{"compound": "hydroxylated rutile SnO2(110) (OH_t 4.7 nm⁻², OH_br 4.7 nm⁻²)", "system": "adsorbed product of the step OH* + EtOH → OEt* + H2O, at a coverage of 0.78/nm²", "method": "r²SCAN on r²SCAN+rVV10 geometries", "remark": "the product may have lower forms", "E_vac(with adsorbate) − E_vac(without adsorbate) [eV]": -0.13}
{"compound": "Ni2Al3", "space_group": "No. 164", "system": "Cl_i, most stable site, Cl next to 4 Al, host Ni displaced off the lattice sites, Cl taken from Cl2 gas", "method": "r²SCAN", "remark": "not checked against measurements; the lowest interstitial has a host atom off its site, which may take a high barrier to reach; in the undisturbed crystal it would dissolve less, bind to vacancies much more strongly and perhaps move faster", "solution energy E_sol excluding zero-point energy [eV]": 1.99, "ZPE-corrected solution energy [eV]": 2.02}
{"compound": "Cl diffusion along the coincidence interface of Cu(111) with Ta-terminated trigonal Ta2N(0001)", "system": "13:9 heterointerface supercell, azimuthal angle 13.9°, misfit strain of -1.2% and -1.2% accommodated in Ta2N", "method": "GGA-PBEsol", "remark": "the same calculation in r2SCAN missed its lab check; an idealized interface", "migration energy of the Cl–vacancy pair on Cu sites along [-101] [eV]": 1.86, "migration energy of the Cl–vacancy pair on Cu sites along [1-21] [eV]": 1.86}
{"compound": "4H-SiC", "space_group": "P63mc", "system": "Sc on Si's site next to interstitial C, on the quasi-cubic site of Si, net spin 0 μB at charge +1 and 1 μB at charge 0", "method": "r²SCAN", "mass-weighted lattice relaxation ΔQ between the +1 and 0 charge states [amu^½ Å]": 1.76, "largest atomic displacement between the +1 and 0 charge states [Å]": 0.21}
{"compound": "the reaction Mo((CH3)3CN)2(N(CH3)2)2* → Mo((CH3)3CN)2(CH3NCH2)(N(CH3)2)* + H* on Si-terminated Mo5Si3(110)", "method": "rev-vdW-DF2", "remark": "this method missed its lab check", "activation energy from the adsorbed reactant [eV]": 1.00, "transition-state energy relative to the gas-phase reactant [eV]": -1.28}
{"compound": "interstitial H near the GeO2/Ge(001) interface", "system": "7.7 Å deep on the Ge side of interface 2, 2 Ge bonds for q = +1, 1 Ge bonds for q = -1, EF = E_VBM(Ge), μ from H2 molecules", "method": "HSE", "remark": "one site in one model; its depth differs with its charge; not checked against measurements", "defect formation energy in charge state -1 [eV]": 1.93}
{"compound": "GaAlSb2", "space_group": "No. 115", "system": "B_i, ordered alloy", "method": "HSE", "remark": "a lower state may be missing; a further charge may be stable; this method missed its lab check", "lowest stable charge state q [e]": -1}
{"compound": "sphalerite-structure GaN:(Sr,Zr) with 4.17 at.% Sr and 4.17 at.% Zr relative to all cations", "system": "fully relaxed Ga44Sr2Zr2N48 supercell, one special quasi-random structure", "method": "r²SCAN+rVV10", "effective CN of N": 3.9, "average bond length of N [Å]": 1.957}
{"compound": "GaN", "system": "Fe_Ga-O_N pair, charge 0, spin 2, about Cs symmetry, nucleus: Ga with 4 N at 1.91 to 1.96 Å, 3.2 Å from the atom with the most spin, mean of 2 alike", "method": "r²SCAN on HSE06 geometries", "remark": "the isotropic part lacks core polarization; in a test radical the isotropic part was over 25% off the all-electron value", "A_iso(⁶⁹Ga) [MHz]": 10.4, "dipolar hyperfine coupling T(⁶⁹Ga) (A∥ = A_iso + 2T) [MHz]": 0.76}
{"compound": "Si30B8O72 glass (a borosilicate with cation ratio B:Si = 4:15)", "system": "reaction Si-O + H2 → Si-H + H-O of one molecule with one Si-O bond, at one 1.63 Å bond picked for a low transition state and for a low product, with the attacked Si bonded to 4 O, and the leaving O to 1 B and 1 Si at an angle of 137° to the bond", "method": "PBE0-D3(BJ) on r²SCAN+rVV10 geometries", "remark": "the same calculation in r2SCAN+rVV10 missed its lab check on reaction energies; the glass is a bond-switching model", "energy of reaction from the separated gas molecule and glass, negative when energetically favored [eV]": 0.40}
{"compound": "elementary step *Al(CH3CH(CH2)CH3) → *Al + *CH3CH(CH2)CH3 on the Al termination of NiAl(100)", "method": "optB88-vdW//rev-vdW-DF2", "remark": "the same calculation in rev-vdW-DF2 missed its lab check; the barrier may be too low, as DFT didn't follow the whole path", "activation energy from the adsorbed reactant [eV]": 0.74}
{"compound": "a shorted capacitor of polar (Pca21) ZrO2 (111) between Ru(0001) electrodes", "system": "6 cation planes thick, hcp Ru strained to fit the film, abrupt single-domain model, polarization counted from cubic fluorite, polarized from bottom to top, with one O vacancy just above cation plane 5 from the bottom (by its place in the cubic fluorite), on a site that is fourfold in the bulk, one per 46 Å², neutral cell", "method": "RPBE on r²SCAN+rVV10 geometries", "remark": "not checked against measurements", "vacancy creation energy referred to O2 at 0 K, with no correction [eV]": 4.98}
{"compound": "(Sb + N)-doped rutile TiO2 (16-f.u. cell, 1 Ti replaced with Sb, 1 O replaced with N)", "system": "space group Cm, lowest-energy configuration sampled, fully relaxed at zero pressure, a ≤ b in the parent rutile frame", "method": "GGA-PBEsol", "remark": "the same calculation in r2SCAN+rVV10 missed its lab check; functionals disagree on whether it's polar; the cell is polar, so this may be a frozen ferroelectric's response; undoped rutile TiO2 comes out much too soft", "soft phonon frequency for polarization along a [cm⁻¹]": 59, "frequency of the soft mode polarized along b [cm⁻¹]": 59, "frequency of the soft mode polarized along c [cm⁻¹]": 58, "soft-mode fraction of the ionic dielectric constant along a": 0.14, "soft-mode fraction of the ionic dielectric tensor component ε_ion,bb": 0.14, "ratio of the soft-mode dielectric strength to the ionic permittivity along c": 0.40}
{"compound": "adsorbate-free Ru(0001)", "system": "one impact of a neutral 25 eV Kr atom, perpendicular impact, aimed 0.77 Å laterally from a surface Ru atom at the very top and 1.30 Å from a deeper Ru atom 2.0 Å beneath the top, 0 K slab", "method": "r²SCAN molecular dynamics", "remark": "not checked against measurements; one trajectory, not a mean", "N_broken (slab bonds, final)": 0.00}
{"compound": "non-crystalline Ga-Zn oxide of metal composition Ga:Zn = 1:5", "system": "Zn atom (bonded to 4 O; 3.19 Å from the defect) at an O vacancy (charge +2; the missing O was bonded to 5 Zn; nearest metals Zn at 2.3 Å, Zn at 2.3 Å, Zn at 2.4 Å, Zn at 2.6 Å and Zn at 2.7 Å)", "method": "LAK on r²SCAN geometries", "remark": "such values missed their lab check; a learned potential made the glass; includes a lasting rearrangement of the glass", "electric quadrupole interaction constant C_Q(⁶⁷Zn) [MHz]": 31.6}
{"compound": "reaction SiCl4* → SiCl3* + Cl* on Si-terminated Mo3Si(110) precovered with 4.4 Cl per nm²", "system": "supercell area of 1.35 nm²", "method": "r²SCAN+rVV10//rev-vdW-DF2", "remark": "the same calculation in rev-vdW-DF2 missed its lab check on clean surfaces' barriers; any barrier to entering the layer is left out; DFT didn't follow the whole path", "transition-state energy relative to the gas-phase reactant [eV]": -0.27}
{"compound": "AlN", "system": "Zn_Al-H_i pair, charge +1, spin 1/2, about Cs symmetry, nucleus: Zn with 1 H at 1.85 Å, 3 N at 1.89 to 2.04 Å and 2 Al at 2.62 to 2.63 Å, part of the defect, 2.04 Å from the atom with the most spin", "method": "DD-PBE0 on HSE06 geometries", "CQ(⁶⁷Zn) [MHz]": -48.5, "Voronoi spin population of the atom [electrons]": 0.055}
{"compound": "bilayer of MoSiGeN4 (N-Si-N-Mo-N-Ge-N from the bottom) on MoSiGeN4 (N-Ge-N-Mo-N-Si-N from the bottom) in AbBcBbA BcCaCcB stacking", "system": "stacking listed bottom to top, anions in uppercase", "method": "rev-vdW-DF2", "remark": "not checked against measurements", "perpendicular distance between facing atomic planes of neighbouring layers [Å]": 2.989, "electrostatic potential jump from the vacuum below to the vacuum above [mV]": 164.6, "interlayer C-mode frequency (rigid-layer approximation) [cm⁻¹]": 16.9, "ω_LBM (rigid layers) [cm⁻¹]": 29.6, "atom-averaged electrostatic potential of the upper layer minus that of the lower layer [mV]": 161.3}
{"compound": "(21-30)-plane 180° domain wall of wz-CuBr", "system": "at -3% biaxial strain transverse to the polar axis, IDB* domain wall, kink-to-kink distance 2½ cells, step carried by the kinks already present", "method": "HSE06 on r²SCAN+rVV10 geometries", "remark": "not checked against measurements; small changes of the gap are unreliable", "calculated bandgap (of a single domain, on the supercell's k-mesh) [eV]": 2.21, "calculated bandgap (with the walls, on the supercell's k-mesh) [eV]": 2.07, "valence band edge relative to the single-domain value [eV]": -0.05, "ΔEc relative to a single domain [eV]": -0.19}
{"compound": "HO2⁻ oxidation of the Si–C bond of the low-k organosilicate model cluster Si(OH)F2–CH3 in water", "system": "stepwise oxidative pathway, 1 M etchant, 3 added explicit waters", "method": "ωB97M-V/SMD//B3LYP-D4", "remark": "this method missed its lab check; the change with temperature is unreliable; probably too high, as this functional overestimates saddles with a long O-O bond", "Gibbs free energy barrier at 80 °C (largest rise from the reactants or any preceding minimum) [kJ/mol]": 117.4, "log10(k_Eyring/s⁻¹) per bond at 80 °C with 1 mol/L etchant": -4.5}
{"compound": "the transition state of the gas-phase protolysis Al(CH3)(OH)2 + H2O → Al(OH)3 + CH4", "system": "singlet path", "method": "ωB97X-D3(BJ)", "length of the breaking Al–C bond [Å]": 2.11, "Mayer bond index of the breaking Al···C bond": 0.69, "length of the breaking H–O bond [Å]": 1.19, "Mayer bond index of the breaking H···O bond": 0.48, "d(Al–O) of the forming bond [Å]": 1.86, "Mayer bond order of the developing aluminum–oxygen bond": 0.69}
{"compound": "amorphous InGaZnO4 with 6.9 OH per nm²", "system": "band of the Ga-O stretch of O bonded to Ga and Si (mixed with the antisymmetric Si-Cl stretch of Cl bonded to Si; one mode per cell) at the reacting site before the step O-H* + O-Si(SiCl3)Cl2* → (O)2Si(SiCl3)Cl* + HCl (earlier: Si2Cl6 binds at O-H and loses Cl as HCl; SiCl3 = trichlorosilyl), 1.2 nm² cell", "method": "rev-vdW-DF2", "remark": "not checked against measurements; one small patch, and a learned potential made the glass", "infrared band strength per cell for out-of-plane polarisation [km/mol]": 28}
{"compound": "beta-Si3N4", "system": "Hf_Si-V_N pair, on N bonded to 3 Si at 1.73 Å on average, magnetization 0 μB per cell at charge +3 and 1 μB per cell at charge +2, not the lowest-energy form at charge +2", "method": "DD-r²SCAN", "remark": "one charge is never the lowest (negative U)", "mass-weighted lattice relaxation ΔQ between the +3 and +2 charge states [amu^½ Å]": 3.79, "largest atomic displacement between the +3 and +2 charge states [Å]": 0.64}
{"compound": "gaseous WO2(OiPr)2", "system": "name: diisopropoxodioxotungsten", "method": "G0W0@ωB97X-D3(BJ)//ωB97X-D3(BJ)", "remark": "not checked against measurements", "electron binding energy of occupied level 19, numbered downward from the highest with degenerate levels taken together [eV]": 27.7, "electron binding energy of occupied level 20, numbered downward from the highest with degenerate levels taken together [eV]": 31.0}
{"compound": "HfSiO4", "space_group": "I41/amd", "system": "Si on Hf's site next to interstitial H, charge -1", "method": "r²SCAN", "Bader effective charge of an individual O atom at a distance of 2.6 Å from the defect center [e]": -1.47, "average net Bader charge of 2 silicon atoms at a distance of 3.0 Å from the defect centre [e]": 3.19, "Bader effective charge of an individual Si atom at a distance of 3.6 Å from the defect center [e]": 3.19, "Bader effective charge of an individual Hf atom at a distance of 3.6 Å from the defect center [e]": 2.73, "Bader effective charge of an individual Hf atom at a distance of 3.7 Å from the defect center [e]": 2.72, "Bader effective charge of an individual Si atom at a distance of 3.7 Å from the defect center [e]": 3.18}
{"compound": "bixbyite In2O3", "space_group": "No. 206", "system": "Mg_In-Si_In pair, charge +1, spin 1/2, on the In site with 6 O at a mean 2.18 Å and the In site with 6 O at a mean 2.19 Å, about C1 symmetry, nucleus: O with 1 Si at 1.68 Å and 1 In at 2.34 Å, 2.62 Å from the atom with the most spin", "method": "HSE", "remark": "a lower, rearranged state exists", "¹⁷O hyperfine coupling (Axx + Ayy + Azz)/3 [MHz]": -6.30, "anisotropic part b of the ¹⁷O hyperfine interaction (A∥ = a_iso + 2b) [MHz]": -11.2, "CQ(¹⁷O) [MHz]": -4.18, "EFG asymmetry parameter η": 0.51, "Voronoi spin population of the atom [electrons]": 0.061, "spin-up minus spin-down s occupation in the atom's PAW sphere [electrons]": 0.001}
{"compound": "CF4 on pristine cubic (bixbyite) Y2O3(111)", "system": "not dissociated, surface concentration 0.52E14 cm-2", "method": "RPBE-D3//r²SCAN+rVV10", "remark": "not checked against measurements", "energy of adsorption, negative when adsorption is favorable [eV]": -0.14}
{"compound": "bare Al(111)", "system": "ordered monolayer of the phosphonic acid C4H11O3P (R-PO(OH)2 → RPO3* + H2, R = butyl), 4.84 molecules per nm², 1 per cell", "method": "optB88-vdW on rev-vdW-DF2 geometries", "remark": "not checked against measurements; a thicker slab binds a little more weakly; the molecules pull a cation off the surface, and may etch it", "reaction energy per molecule relative to the uncoated surface and gas-phase molecules (negative = favorable) [eV]": -4.73}
{"compound": "Ta(Hf) substitutional point defect at the 180° domain wall with (100) wall plane in FE orthorhombic Pca2_1 HfO2", "system": "reversed-tetragonal wall with registered polar layers, Q = +1, defect located at (0, 0, 0) in the non-polar parent's cell, one defect per 51 Å² of domain wall", "method": "r²SCAN on r²SCAN+rVV10 geometries", "remark": "not checked against measurements; uncorrected for its images' field, which can attract the wall", "binding energy of the defect to the domain wall, positive for attraction [eV]": 0.076, "absolute domain-to-domain energy difference of the defect [eV]": 0.002}
{"compound": "hydroxylated monoclinic HfO2(001) (bridging OH density 7.6 nm⁻²)", "system": "band of the Hf-Cl stretch of Cl bonded to Hf (the lower in wavenumber of 2 such; one mode per cell) at the reacting site before the step O-H* + O-HfCl3* → (O)2HfCl2* + HCl (earlier: HfCl4 binds at O-H and loses Cl as HCl; one surface proton had also moved), 1.1 nm² surface cell", "method": "GGA-PBEsol", "remark": "not checked against measurements; less sure, as it couples to atoms that were held", "infrared band strength per cell for out-of-plane polarisation [km/mol]": 8.8}
{"compound": "non-crystalline In-Zn oxide of metal composition In:Zn = 1:5", "system": "O atom (neighbours Zn at 1.94 Å (which has 4 O), Zn at 2.02 Å (4 O), In at 2.11 Å (5 O), In at 2.31 Å (5 O); 2.4 Å from the defect) at an O vacancy (charge +2; the missing O was bonded to 2 In and 2 Zn; nearest metals Zn at 2.3 Å, Zn at 2.4 Å, In at 2.4 Å, In at 2.7 Å and Zn at 2.9 Å)", "method": "r²SCAN with a full core hole", "remark": "such values missed their lab check; a learned potential made the glass", "O K-edge XAS onset shift vs. the same atom in the defect-free structure [eV]": 0.04, "E_centroid(with defect) − E_centroid(without defect) for the same atom's O K-edge absorption [eV]": -0.31}
{"compound": "the reaction CH3C(CH2)CH3* → CH3C(CH)CH3* + H* on Ni(111)", "method": "r²SCAN+rVV10//rev-vdW-DF2", "remark": "the same calculation in rev-vdW-DF2 missed its lab check", "activation energy from the adsorbed reactant [eV]": 0.61, "transition-state energy relative to the gas-phase reactant [eV]": -0.73}